Relaxed structures from a DFT study of interstitial O near the interface of amorphous HfO2 on monolayer MoS2

They can include metastable forms and reference structures, such as a clean host or a free molecule. Learned potentials proposed many of the starting structures, and made any amorphous part.

A periodic cell (H8Hf46Mo16O97S32, charge -1, net moment 1 μB), relaxed in r2SCAN+rVV10:
199
Lattice="12.6898 0 0 0 10.9897 0 0 0 19.6023" pbc="T T T"
S 7.72 1.191 1.52
S 10.931 1.192 1.55
S 6.127 3.946 1.54
S 9.341 3.937 1.516
S 12.533 3.938 1.544
S 7.722 6.694 1.527
S 10.937 6.687 1.514
S 12.528 9.429 1.542
S 1.405 1.184 1.568
S 4.546 1.191 1.572
S 2.977 3.939 1.596
S 1.425 6.686 1.572
S 4.535 6.702 1.601
S 2.995 9.434 1.581
S 6.134 9.434 1.578
S 9.339 9.45 1.55
Mo 2.977 0.271 3.145
Mo 6.149 0.281 3.115
Mo 9.316 0.292 3.087
Mo 12.503 0.263 3.115
Mo 1.397 3.015 3.14
Mo 4.57 3.023 3.133
Mo 7.739 3.032 3.067
Mo 10.924 3.039 3.091
Mo 6.156 5.775 3.105
Mo 9.327 5.778 3.062
Mo 12.514 5.772 3.099
Mo 1.405 8.514 3.12
Mo 7.736 8.517 3.098
Mo 10.935 8.515 3.081
Mo 2.98 5.767 3.156
Mo 4.569 8.525 3.155
S 7.736 1.218 4.645
S 10.889 1.208 4.646
S 9.323 3.956 4.627
S 7.759 6.686 4.641
S 10.9 6.679 4.624
S 9.338 9.422 4.615
S 1.369 1.172 4.684
S 4.572 1.191 4.692
S 2.992 3.933 4.709
S 6.181 3.943 4.655
S 12.493 3.958 4.661
S 1.387 6.686 4.693
S 4.591 6.678 4.694
S 2.975 9.426 4.704
S 6.176 9.442 4.691
S 12.503 9.417 4.653
H 9.01 10.134 6.669
H 11.194 7.49 7.015
H 8.995 3.45 7.137
O 2.457 2.092 7.218
O 12.037 2.619 7.339
O 11.891 10.708 7.263
O 9.133 10.825 7.331
H 6.26 5.49 7.415
O 12.086 7.565 7.375
Hf 10.705 1.231 7.527
O 6.665 6.367 7.536
O 1.557 4.812 7.592
O 3.602 6.683 7.597
O 5.296 3.938 7.768
O 4.279 9.854 7.801
O 8.912 2.862 7.908
O 1.879 9.834 7.96
O 5.139 1.151 8.243
Hf 3.561 4.79 8.247
Hf 3.07 0.57 8.31
Hf 1.014 2.905 8.343
O 10.988 5.029 8.331
Hf 12.635 9.336 8.415
O 7.534 9.034 8.455
Hf 6.564 2.651 8.637
Hf 0.068 5.871 8.551
Hf 3.229 8.276 8.623
Hf 5.95 10.269 8.829
O 1.27 7.559 9.038
O 7.472 0.735 9.219
Hf 7.173 7.102 9.246
O 1.02 1.161 9.292
O 10.444 0.769 9.425
O 9.086 6.489 9.404
O 10.676 8.911 9.401
Hf 9.066 10.119 9.39
O 7.441 4.471 9.537
O 2.95 3.267 9.563
Hf 9.574 4.453 9.602
O 5.265 8.145 9.551
O 0.576 4.32 9.904
O 3.659 5.633 10.12
O 3.152 0.234 10.309
O 12.148 6.606 10.415
O 0.427 9.749 10.362
O 5.919 2.604 10.499
O 11.101 3.253 10.566
O 3.027 8.348 10.752
O 8.408 8.605 10.826
O 5.774 10.632 10.761
Hf 10.182 7.416 10.928
O 8.535 2.717 10.976
O 6.474 6.293 11.074
Hf 1.146 0.578 11.193
Hf 0.855 7.965 11.171
O 8.844 0.012 11.291
Hf 10.287 1.629 11.304
Hf 4.586 7.028 11.29
Hf 7.071 1.134 11.411
Hf 2.876 4.09 11.419
O 10.225 5.4 11.37
Hf 6.808 4.232 11.537
Hf 12.169 4.743 11.63
O 1.468 5.554 11.942
Hf 4.019 10.256 11.858
O 1.752 2.384 12.067
O 11.616 8.316 12.113
O 12.024 0.825 12.181
O 4.838 4.348 12.236
O 5.236 8.668 12.446
O 2.069 10.331 12.489
Hf 8.243 9.378 12.741
O 4.556 0.724 12.998
O 6.842 2.526 13.011
O 8.176 4.759 13
O 9.257 7.474 12.96
O 1.475 7.978 13.026
O 3.727 6.643 13.126
O 7.132 10.97 13.173
O 9.799 1.782 13.279
O 12.289 3.671 13.354
O 9.946 9.92 13.484
O 2.751 4.117 13.652
O 12.178 6.248 13.663
Hf 1.761 6.187 14.015
Hf 11.175 0.44 14.133
Hf 1.3 2.686 14.13
Hf 11.034 8.028 14.051
O 6.004 6.028 14.152
Hf 8.535 3.112 14.262
Hf 5.025 7.838 14.306
Hf 5.89 0.991 14.431
Hf 4.613 4.553 14.415
Hf 8.035 6.37 14.361
O 7.174 8.403 14.354
Hf 1.593 9.521 14.392
O 1.675 0.638 14.639
O 12.226 9.664 14.551
O 3.583 9.22 14.766
O 4.762 2.593 15.104
O 9.973 6.27 15.102
Hf 11.551 4.898 15.197
O 12.422 1.861 15.327
O 0.918 4.656 15.321
O 1.393 7.625 15.39
O 7.507 1.901 15.514
O 10.174 3.381 15.452
O 7.795 4.615 15.484
O 3.435 5.904 15.454
O 5.711 10.425 15.655
O 10.151 0.648 15.781
O 9.805 8.821 15.84
O 2.245 2.686 16.091
O 5.277 7.92 16.312
O 11.928 6.672 16.439
O 7.824 7 16.428
O 5.271 4.582 16.582
Hf 7.099 8.991 16.567
O 1.672 9.78 16.556
Hf 1.269 0.8 16.699
Hf 3.905 9.614 16.803
Hf 11.218 2.179 17.024
Hf 4.217 2.548 17.079
Hf 10.09 7.222 17.086
O 8.055 10.662 17.143
O 11.822 4.18 17.167
O 3.336 0.629 17.278
Hf 1.213 4.075 17.288
Hf 7.173 5.163 17.301
Hf 0.786 7.879 17.341
Hf 10.209 10.285 17.326
O 12.048 0.205 17.354
Hf 3.775 6.069 17.429
Hf 7.733 1.668 17.485
O 3.142 7.996 17.736
O 1.631 6.012 17.81
O 5.79 1.676 17.91
O 11.411 8.604 17.915
O 0.529 2.292 18.001
O 7.806 3.545 18.143
O 3.235 4.069 18.052
O 5.654 9.546 18.117
O 9.733 1.387 18.182
O 9.136 5.753 18.219
O 8.767 8.589 18.195
O 5.661 6.206 18.482
H 5.845 10.421 18.488
H 9.514 4.963 18.622
H 5.813 7.037 18.948
H 8.631 8.495 19.143
O 1.175 8.756 19.131

A periodic cell (H8Hf46Mo16O97S32), relaxed in r2SCAN+rVV10:
199
Lattice="12.6898 0 0 0 10.9897 0 0 0 19.6023" pbc="T T T"
O 0.58 8.919 0.066
S 11.381 0.818 1.428
S 9.774 3.586 1.438
S 11.394 6.304 1.448
S 1.901 0.811 1.479
S 5.027 0.822 1.545
S 8.16 0.818 1.47
S 0.322 3.579 1.456
S 6.576 3.594 1.537
S 1.924 6.303 1.529
S 8.157 6.323 1.536
S 0.381 9.01 1.546
S 9.788 9.05 1.498
S 3.482 3.569 1.554
S 5.022 6.313 1.635
S 3.494 9.042 1.554
S 6.604 9.04 1.563
Mo 8.203 2.664 3.018
Mo 11.384 2.666 2.975
Mo 0.292 5.395 3.031
Mo 9.798 5.404 3.021
Mo 11.388 8.123 3.013
Mo 0.284 10.91 3.004
Mo 9.789 10.908 3.003
Mo 1.872 2.636 3.055
Mo 5.038 2.645 3.12
Mo 3.446 5.38 3.141
Mo 6.623 5.396 3.137
Mo 1.919 8.116 3.104
Mo 8.213 8.146 3.095
Mo 3.449 10.881 3.094
Mo 6.617 10.89 3.084
Mo 5.043 8.145 3.159
S 11.355 0.863 4.538
S 1.829 0.805 4.606
S 8.226 0.851 4.571
S 0.264 3.559 4.567
S 9.814 3.565 4.558
S 8.254 6.31 4.646
S 11.385 6.298 4.572
S 0.274 9.073 4.563
S 9.831 9.083 4.588
S 5.035 0.803 4.663
S 3.426 3.534 4.672
S 6.658 3.542 4.66
S 1.831 6.29 4.662
S 5.035 6.297 4.713
S 3.448 9.07 4.692
S 6.654 9.074 4.681
H 8.867 10.121 6.689
H 8.848 3.536 7.139
H 11.039 7.565 7.075
O 2.256 2.138 7.198
O 11.875 2.689 7.328
O 9.038 10.833 7.312
O 11.791 10.76 7.271
H 6.149 5.627 7.375
O 11.946 7.631 7.397
Hf 10.585 1.266 7.513
O 6.566 6.497 7.506
O 3.467 6.793 7.542
O 1.412 4.896 7.597
O 5.158 4.053 7.728
O 4.136 9.94 7.822
O 8.745 2.953 7.91
O 1.749 9.9 7.987
O 4.98 1.254 8.239
Hf 3.425 4.908 8.22
Hf 2.913 0.648 8.316
Hf 0.861 2.984 8.325
O 10.878 5.094 8.375
Hf 12.511 9.398 8.449
O 7.376 9.136 8.466
Hf 6.408 2.762 8.617
Hf 12.63 5.961 8.576
Hf 3.108 8.342 8.649
Hf 5.8 10.379 8.843
O 1.141 7.635 9.067
O 7.326 0.837 9.199
Hf 7.021 7.202 9.248
O 0.862 1.264 9.312
O 10.302 0.865 9.408
O 8.943 6.585 9.406
O 10.528 9.005 9.414
Hf 8.916 10.207 9.395
O 2.833 3.365 9.525
O 7.274 4.593 9.531
Hf 9.414 4.547 9.615
O 5.107 8.219 9.575
O 0.523 4.415 9.98
O 3.458 5.782 10.075
O 2.989 0.325 10.314
O 11.988 6.703 10.423
O 0.293 9.827 10.39
O 5.767 2.717 10.484
O 10.974 3.361 10.569
O 2.88 8.435 10.805
O 8.256 8.712 10.829
O 5.626 10.746 10.773
Hf 10.025 7.518 10.934
O 8.397 2.837 10.956
O 6.333 6.411 11.085
Hf 0.988 0.669 11.21
Hf 0.722 8.034 11.211
O 8.692 0.126 11.284
Hf 10.141 1.737 11.292
Hf 2.617 4.219 11.348
Hf 4.427 7.075 11.34
Hf 6.924 1.256 11.4
O 10.062 5.497 11.387
Hf 6.624 4.354 11.523
Hf 12.001 4.857 11.642
Hf 3.856 10.337 11.848
O 1.292 5.755 11.954
O 1.585 2.495 12.072
O 11.46 8.415 12.122
O 11.864 0.932 12.189
O 4.633 4.569 12.179
O 5.079 8.763 12.455
O 1.919 10.451 12.528
Hf 8.077 9.504 12.741
O 4.372 0.796 13.019
O 6.658 2.656 12.988
O 7.988 4.889 12.994
O 9.091 7.598 12.966
O 1.295 8.121 13.089
O 6.977 0.117 13.174
O 3.554 6.784 13.2
O 9.635 1.912 13.264
O 12.139 3.803 13.368
O 9.783 10.046 13.48
O 2.555 4.268 13.625
O 12.016 6.377 13.695
Hf 1.576 6.314 14.04
Hf 10.867 8.164 14.047
Hf 11.002 0.573 14.136
Hf 1.143 2.813 14.139
Hf 8.363 3.24 14.242
O 5.826 6.177 14.176
Hf 4.867 7.999 14.334
Hf 5.707 1.111 14.423
Hf 4.415 4.714 14.394
Hf 7.868 6.499 14.359
O 7.014 8.539 14.369
Hf 1.418 9.667 14.432
O 12.053 9.802 14.572
O 1.524 0.758 14.68
O 3.383 9.323 14.845
O 4.587 2.744 15.076
O 9.813 6.412 15.112
Hf 11.378 5.023 15.211
O 12.26 1.989 15.33
O 0.743 4.786 15.344
O 10.003 3.507 15.441
O 7.337 2.03 15.492
O 7.636 4.745 15.475
O 3.219 6.004 15.498
O 1.172 7.758 15.46
O 5.542 10.537 15.655
O 9.975 0.785 15.784
O 9.619 8.964 15.846
O 2.083 2.832 16.104
O 7.659 7.133 16.434
O 5.099 8.05 16.351
O 11.773 6.787 16.477
O 5.099 4.711 16.587
Hf 6.939 9.125 16.571
Hf 1.107 0.945 16.724
O 1.465 9.904 16.676
Hf 3.74 9.741 16.856
Hf 11.046 2.31 17.025
Hf 4.056 2.714 17.062
Hf 9.925 7.362 17.079
O 11.646 4.303 17.182
O 7.885 10.794 17.157
O 3.18 0.766 17.281
Hf 1.039 4.216 17.308
Hf 7.012 5.291 17.286
Hf 10.043 10.424 17.326
O 11.877 0.351 17.367
Hf 3.606 6.211 17.448
Hf 0.605 7.993 17.351
Hf 7.571 1.805 17.458
O 2.924 8.132 17.794
O 5.629 1.834 17.885
O 1.419 6.163 17.87
O 11.272 8.744 17.884
O 0.37 2.427 18.012
O 7.662 3.677 18.129
O 3.059 4.232 18.067
O 9.569 1.517 18.187
O 9.002 5.866 18.183
O 8.617 8.726 18.215
O 5.496 9.67 18.155
H 9.391 5.063 18.55
O 5.512 6.377 18.451
H 5.698 10.537 18.539
H 5.667 7.245 18.847
H 8.464 8.588 19.154

A periodic cell (H8Hf46Mo16O97S32), relaxed in r2SCAN+rVV10:
199
Lattice="12.6898 0 0 0 10.9897 0 0 0 19.6023" pbc="T T T"
O 1.729 0.966 0.208
S 7.876 1.097 1.511
S 11.099 1.095 1.517
S 0.02 3.844 1.509
S 9.499 3.849 1.488
S 6.288 3.859 1.544
S 7.878 6.609 1.526
S 11.098 6.597 1.486
S 0.017 9.342 1.519
S 9.503 9.353 1.546
S 4.72 1.094 1.593
S 3.166 3.845 1.587
S 1.601 6.6 1.551
S 4.714 6.615 1.615
S 6.308 9.341 1.591
S 3.183 9.352 1.592
S 1.614 1.057 1.677
Mo 9.495 5.688 3.04
Mo 6.324 0.193 3.127
Mo 9.487 0.206 3.067
Mo 12.644 0.155 3.106
Mo 4.742 2.932 3.147
Mo 7.909 2.942 3.054
Mo 11.093 2.948 3.053
Mo 1.572 2.953 3.128
Mo 3.155 5.675 3.147
Mo 6.327 5.684 3.116
Mo 12.676 5.678 3.066
Mo 1.578 8.423 3.114
Mo 7.912 8.425 3.106
Mo 11.111 8.419 3.06
Mo 3.188 0.156 3.189
Mo 4.74 8.425 3.17
S 7.921 1.135 4.634
S 11.042 1.137 4.625
S 9.503 3.865 4.6
S 12.646 3.873 4.636
S 7.941 6.59 4.644
S 11.072 6.583 4.597
S 9.525 9.34 4.609
S 12.668 9.316 4.649
S 1.529 1.089 4.661
S 4.768 1.111 4.725
S 6.363 3.848 4.663
S 3.159 3.852 4.712
S 1.542 6.589 4.671
S 4.756 6.577 4.706
S 3.14 9.303 4.729
S 6.353 9.347 4.702
H 9.011 10.117 6.677
H 8.951 3.466 7.133
H 11.116 7.511 7.057
O 2.398 2.109 7.197
O 11.839 10.722 7.244
O 11.975 2.642 7.324
O 9.089 10.829 7.322
H 6.221 5.525 7.396
O 12.024 7.588 7.371
Hf 10.654 1.244 7.528
O 6.631 6.4 7.516
O 1.511 4.84 7.577
O 3.556 6.715 7.581
O 5.248 3.968 7.752
O 4.231 9.884 7.799
O 8.86 2.878 7.902
O 1.831 9.861 7.948
O 5.09 1.179 8.239
Hf 3.516 4.822 8.234
Hf 3.02 0.6 8.302
Hf 0.958 2.933 8.318
O 10.939 5.059 8.322
Hf 12.585 9.359 8.403
Hf 0.021 5.898 8.544
O 7.485 9.054 8.463
Hf 6.511 2.678 8.627
Hf 3.179 8.303 8.614
Hf 5.903 10.296 8.827
O 1.219 7.589 9.031
O 7.425 0.757 9.216
Hf 7.123 7.12 9.239
O 0.958 1.195 9.279
O 10.397 0.788 9.425
O 9.038 6.52 9.403
O 10.627 8.932 9.4
Hf 9.018 10.136 9.395
O 2.902 3.288 9.544
O 7.389 4.502 9.528
Hf 9.524 4.484 9.591
O 5.213 8.169 9.55
O 0.524 4.345 9.888
O 3.616 5.657 10.112
O 3.087 0.271 10.302
O 12.1 6.632 10.414
O 0.374 9.783 10.351
O 5.868 2.629 10.491
O 11.046 3.279 10.557
O 2.974 8.382 10.748
O 8.362 8.629 10.837
O 5.713 10.664 10.758
Hf 10.133 7.441 10.935
O 8.478 2.745 10.98
O 6.419 6.318 11.073
Hf 1.083 0.612 11.176
Hf 0.795 8.003 11.163
O 8.795 0.035 11.296
Hf 10.232 1.658 11.301
Hf 4.534 7.058 11.284
Hf 7.022 1.158 11.406
Hf 2.837 4.101 11.401
O 10.171 5.422 11.363
Hf 6.754 4.258 11.524
Hf 12.118 4.772 11.613
Hf 3.959 10.284 11.839
O 1.434 5.568 11.924
O 1.703 2.405 12.066
O 11.564 8.354 12.115
O 11.968 0.851 12.184
O 4.786 4.373 12.237
O 5.163 8.698 12.458
O 2.006 10.369 12.488
Hf 8.194 9.402 12.75
O 4.473 0.73 13.02
O 6.771 2.54 13.01
O 8.107 4.783 12.999
O 9.208 7.495 12.974
O 1.425 8.011 13.019
O 3.674 6.67 13.128
O 7.066 10.988 13.17
O 9.731 1.794 13.278
O 12.231 3.68 13.34
O 9.893 9.93 13.506
O 2.698 4.141 13.647
O 12.114 6.246 13.575
Hf 1.721 6.195 13.963
Hf 11.111 0.459 14.127
Hf 1.247 2.704 14.122
Hf 11 8.036 14.063
Hf 8.454 3.126 14.25
O 5.938 6.068 14.166
Hf 4.959 7.873 14.317
Hf 5.821 1.002 14.432
Hf 4.559 4.58 14.412
Hf 7.972 6.394 14.358
O 7.114 8.429 14.369
Hf 1.542 9.579 14.373
O 12.185 9.687 14.56
O 1.626 0.664 14.669
O 3.506 9.247 14.813
O 4.705 2.622 15.109
Hf 11.485 4.904 15.107
O 9.899 6.262 15.102
O 12.359 1.884 15.317
O 0.854 4.701 15.287
O 10.108 3.392 15.416
O 1.367 7.66 15.356
O 7.445 1.908 15.517
O 7.721 4.633 15.478
O 3.364 5.929 15.454
O 5.661 10.426 15.663
O 10.094 0.658 15.787
O 9.785 8.842 15.865
O 2.174 2.733 16.099
O 11.893 6.819 16.214
O 5.187 7.928 16.341
O 7.777 7.033 16.441
O 5.209 4.615 16.588
Hf 7.037 9.013 16.572
O 1.572 9.808 16.634
Hf 1.2 0.858 16.726
Hf 3.842 9.649 16.83
Hf 11.13 2.245 16.994
Hf 4.151 2.609 17.078
O 11.719 4.301 17.106
Hf 10.077 7.233 17.066
O 3.292 0.664 17.225
Hf 0.734 7.89 17.195
O 8.001 10.666 17.173
Hf 1.124 4.146 17.255
Hf 7.128 5.186 17.297
Hf 10.173 10.32 17.337
O 11.989 0.245 17.375
Hf 3.725 6.128 17.418
Hf 7.664 1.684 17.487
O 1.494 6.091 17.804
O 3.008 8.045 17.784
O 5.72 1.735 17.914
O 0.379 2.396 17.933
O 11.495 8.569 17.922
O 3.142 4.165 18.028
O 7.777 3.565 18.126
O 5.594 9.545 18.139
O 9.677 1.415 18.172
O 9.102 5.782 18.206
O 8.823 8.615 18.212
O 5.61 6.239 18.471
H 5.797 10.4 18.549
H 9.483 4.983 18.59
H 5.771 7.081 18.917
H 8.706 8.449 19.153

A periodic cell (H8Hf46Mo16O97S32), relaxed in r2SCAN+rVV10:
199
Lattice="12.6898 0 0 0 10.9897 0 0 0 19.6023" pbc="T T T"
S 7.531 1.34 1.547
S 5.939 4.08 1.54
S 1.194 6.823 1.54
S 7.533 6.837 1.535
S 2.778 9.591 1.543
S 12.297 9.588 1.535
S 1.183 1.334 1.566
S 4.347 1.337 1.556
S 10.714 1.346 1.589
S 2.76 4.073 1.572
S 9.132 4.078 1.564
S 12.299 4.076 1.56
S 4.339 6.839 1.556
S 10.696 6.814 1.553
S 5.937 9.59 1.569
S 9.109 9.617 1.579
Mo 2.768 0.422 3.122
Mo 5.94 0.428 3.115
Mo 9.107 0.438 3.128
Mo 12.297 0.409 3.126
Mo 1.186 3.161 3.136
Mo 4.36 3.167 3.113
Mo 7.528 3.173 3.1
Mo 10.714 3.183 3.136
Mo 2.773 5.913 3.113
Mo 5.944 5.92 3.09
Mo 9.108 5.919 3.106
Mo 12.298 5.918 3.103
Mo 1.193 8.656 3.089
Mo 4.356 8.668 3.112
Mo 7.519 8.661 3.102
Mo 10.716 8.658 3.088
S 10.695 6.831 4.648
S 12.304 9.548 4.64
S 9.117 9.553 4.628
S 1.178 1.319 4.683
S 4.357 1.338 4.677
S 10.696 1.339 4.685
S 7.513 1.353 4.678
S 2.789 4.087 4.682
S 5.949 4.098 4.652
S 9.106 4.098 4.673
S 12.3 4.111 4.681
S 1.196 6.833 4.664
S 4.369 6.831 4.658
S 7.522 6.837 4.653
S 2.767 9.569 4.667
S 5.944 9.58 4.676
H 9.009 10.123 6.704
H 11.24 7.463 6.992
H 9.018 3.412 7.146
O 2.503 2.068 7.206
O 12.065 2.597 7.327
O 11.915 10.703 7.261
H 6.311 5.434 7.445
O 12.129 7.549 7.359
O 9.169 10.796 7.377
Hf 10.725 1.219 7.554
O 1.609 4.795 7.594
O 6.726 6.309 7.561
O 3.651 6.646 7.646
O 5.349 3.897 7.796
O 4.324 9.831 7.809
O 8.954 2.824 7.919
O 1.916 9.823 7.955
Hf 3.12 0.558 8.311
O 5.198 1.116 8.255
Hf 1.045 2.885 8.319
Hf 3.612 4.747 8.27
O 11.027 5.022 8.312
Hf 12.666 9.321 8.391
Hf 0.116 5.853 8.547
O 7.595 8.989 8.49
Hf 3.258 8.265 8.619
Hf 6.618 2.608 8.659
Hf 6.003 10.228 8.838
O 1.299 7.553 9.039
O 7.524 0.689 9.262
O 1.061 1.147 9.286
Hf 7.241 7.053 9.262
O 9.15 6.464 9.428
O 10.737 8.865 9.423
Hf 9.131 10.069 9.424
O 10.488 0.732 9.454
O 2.987 3.212 9.57
O 7.509 4.428 9.557
Hf 9.641 4.432 9.593
O 5.324 8.114 9.555
O 0.579 4.286 9.86
O 3.761 5.543 10.16
O 3.188 0.206 10.315
O 0.452 9.748 10.342
O 12.22 6.569 10.443
O 5.979 2.559 10.526
O 11.139 3.211 10.566
O 3.074 8.318 10.737
O 5.807 10.589 10.77
O 8.48 8.55 10.875
O 8.573 2.667 11.024
Hf 10.253 7.369 10.977
O 6.53 6.243 11.093
Hf 1.185 0.547 11.173
Hf 0.876 7.984 11.162
Hf 10.334 1.595 11.326
Hf 4.65 7.011 11.255
O 8.91 10.945 11.334
Hf 7.128 1.072 11.426
Hf 3.015 3.989 11.443
O 10.28 5.352 11.372
Hf 6.896 4.181 11.554
Hf 12.238 4.697 11.619
O 1.569 5.393 11.943
Hf 4.063 10.218 11.855
O 1.829 2.314 12.08
O 11.676 8.301 12.147
O 12.073 0.782 12.204
O 4.946 4.242 12.294
O 5.26 8.62 12.473
O 2.093 10.258 12.467
Hf 8.318 9.313 12.781
O 4.575 0.673 13.028
O 9.332 7.406 13.03
O 1.532 7.892 13.008
O 6.898 2.443 13.06
O 8.239 4.694 13.05
O 3.793 6.563 13.089
O 7.16 10.88 13.18
O 9.84 1.716 13.307
O 12.338 3.574 13.347
O 12.207 6.128 13.524
O 9.998 9.841 13.576
O 2.854 4.018 13.68
Hf 1.874 6.081 13.948
Hf 11.223 0.371 14.138
Hf 1.37 2.61 14.114
Hf 11.146 7.941 14.134
O 6.072 5.968 14.185
Hf 8.572 3.034 14.297
Hf 5.039 7.741 14.302
Hf 5.94 0.925 14.431
Hf 4.718 4.454 14.438
Hf 8.097 6.307 14.405
O 7.216 8.339 14.394
Hf 1.669 9.468 14.356
O 1.744 0.574 14.646
O 12.327 9.617 14.561
O 3.653 9.198 14.783
Hf 11.624 4.811 15.065
O 4.832 2.511 15.154
O 10.006 6.124 15.158
O 12.48 1.801 15.335
O 0.989 4.62 15.278
O 1.602 7.549 15.339
O 10.244 3.312 15.435
O 3.54 5.839 15.434
O 7.834 4.549 15.531
O 7.565 1.797 15.565
O 5.772 10.371 15.691
O 10.184 0.594 15.792
O 9.979 8.745 15.948
O 12.019 6.944 16.028
O 2.293 2.623 16.094
O 5.282 7.835 16.324
O 7.912 6.996 16.534
Hf 7.086 8.933 16.533
O 5.339 4.518 16.619
O 1.721 9.719 16.599
Hf 1.3 0.758 16.688
Hf 3.943 9.563 16.818
Hf 11.248 2.184 16.998
Hf 4.268 2.475 17.113
O 11.869 4.263 17.092
Hf 10.257 7.077 17.107
Hf 1.269 4.029 17.249
Hf 0.975 7.762 17.196
O 3.363 0.567 17.298
O 8.108 10.489 17.305
O 12.098 0.183 17.365
Hf 7.245 5.095 17.352
Hf 3.87 6 17.419
Hf 10.265 10.274 17.354
Hf 7.756 1.565 17.533
O 1.716 5.941 17.769
O 3.133 7.948 17.772
O 5.816 1.579 17.951
O 0.517 2.296 17.968
O 3.285 4.018 18.043
O 11.989 8.82 17.987
O 5.682 9.42 18.129
O 9.784 1.353 18.163
O 7.818 3.442 18.17
O 9.224 5.629 18.199
O 9.389 8.524 18.396
O 5.713 6.15 18.508
O 11.885 7.42 18.517
H 9.605 4.859 18.636
H 5.9 10.256 18.567
H 5.873 6.981 18.973
H 9.531 8.319 19.326
